ordered WSe<sub>0.5</sub>Te<sub>1.5</sub> in Cm, two-dimensional structure, 2 layers | rVV10 | energy of cleavage 0.48 J m⁻²
PdFeYSi<sub>2</sub> (100) surface in I-4m2, 11.8 Å film | r2SCAN meta-GGA (remark: doubtful) | net magnetization 0.01 μB/atom
GeSb<sub>2</sub>SeTe<sub>3</sub> in Pm | DFT-LDA (remark: doubtful: the gap is so narrow that the bands may be inverted) | electron band mass 0.14 m0
PdK<sub>2</sub>S<sub>2</sub> (010) surface in Cmc2<sub>1</sub>, 22.9 Å film | TASK | E<sub>vac</sub> − E<sub>CBM</sub> 2.14 eV
In<sub>3</sub>Co<sub>4</sub>Mn in C2/m | PBEsol+DMFT | calculated band gap 0.00 eV
Sn<sub>2</sub>Ti<sub>6</sub>O (111) surface in Fm-3m, 19.1 Å film | DFT (PBEsol) | work function 4.34 eV
Cu2Al in I41/amd, (001) surface, 22.2 Å film | r2SCAN meta-GGA | calculated band gap 0.00 eV
MgBaAsH in P3m1 | TASK | electron band mass 0.43 m0
MoW<sub>2</sub>Ta in P4mm, neutral antisite tantalum on the tungsten sublattice (Ta<sub>W</sub>) (8-fold site), 32-atom cell | HSE06 hybrid DFT | DOS within ~0.4 eV of E<sub>F</sub> 0.364 states/eV per atom
PdTi<sub>5</sub> (110) surface in P4/mmm, 6.1 Å film | HSE06 hybrid DFT | work function 3.96 eV
AuPdPt<sub>2</sub>Ba<sub>6</sub> in R3, copper-on-platinum substitution (Cu<sub>Pt</sub>) (site 1 of 2), 1 in 6 | r2SCAN meta-GGA | DOS within ~0.4 eV of E<sub>F</sub> 0.607 states/eV per atom
InHf<sub>4</sub>C<sub>2</sub>As (11-20) surface in P-6m2, 8.3 Å film | BEEF-vdW | calculated band gap 0.00 eV
ordered YCu<sub>2</sub>Ga<sub>0.5</sub>Al<sub>1.5</sub> in P-4m2, germanium-on-gallium substitution (Ge<sub>Ga</sub>), 1 in 4 | MACE-MPA-0 (machine-learned potential) | ΔE<sub>sub</sub> -0.02 eV
silver(I) arsenate in R3c | DFT (PBEsol) | shear modulus (VRH average) 11.78 GPa | Young's modulus (Voigt–Reuss–Hill average) 33.51 GPa | single-crystal elastic constant C11 81.66 GPa | single-crystal elastic constant C12 59.31 GPa | single-crystal elastic constant C13 69.02 GPa | single-crystal elastic constant C33 91.49 GPa
Nb2PdSi2 in P4/mbm, (100) surface, 19.1 Å film | HSE06 hybrid DFT (remark: doubtful: it includes the strain energy of another functional's geometry) | surface energy 2.58 J m⁻²
GdTlS2 in R-3m, P substituting for S, 12.5% P | DFT (PBEsol) (remark: doubtful) | total magnetic moment per cell 27.56 Bohr magnetons | maximum local spin moment 6.919 Bohr magnetons
CrCo in Pmma | MACE-MPA-0 (machine-learned potential) | E<sub>f</sub> 0.06 eV atom⁻¹
Cu<sub>2</sub>RuBa<sub>3</sub>O<sub>9</sub> in P-3m1, neutral antisite ruthenium on the copper sublattice (Ru<sub>Cu</sub>), 30-atom cell | r2SCAN+D3(BJ)-ATM | DOS within ~0.4 eV of E<sub>F</sub> 0.404 states/eV per atom | DOS spin polarization near E<sub>F</sub> 40.04 % | total magnetic moment per cell 9.008 Bohr magnetons | maximum local spin moment 1.532 Bohr magnetons
Y<sub>5</sub>Ge<sub>3</sub> in P6<sub>3</sub>/mcm, neutral xenon interstitial (Xe<sub>i</sub>), 32-atom cell, Ge-rich | DFT (PBEsol) | defect formation energy 3.39 eV
In<sub>3</sub>SbTe<sub>6</sub> in P2<sub>1</sub>/m, lead-on-antimony substitution (Pb<sub>Sb</sub>), 1 in 4 | r2SCAN+D3(BJ) | ΔE<sub>sub</sub> -0.67 eV
SnGe3Si in Cm, Ga substituting for Ge (site 4 of 6), 1 in 18 | DFT (PBEsol) (remark: doubtful) | ΔE<sub>sub</sub> 0.00 eV
In<sub>2</sub>Ag<sub>3</sub>Au in P3m1, cadmium-on-silver substitution (Cd<sub>Ag</sub>) (site 4 of 6), 1 in 24 | SevenNet-0 (machine-learned potential) (remark: doubtful: it relaxed to a cell whose proportions differ from the given one's by over 8%) | ΔE<sub>sub</sub> -0.19 eV
AuSb (110) surface in Fm-3m, 10.0 Å film | r2SCAN meta-GGA | work function 4.79 eV
CaMgLa2 in P4mm | DFT (PBEsol) | average volume per atom 32.9 Å³ per atom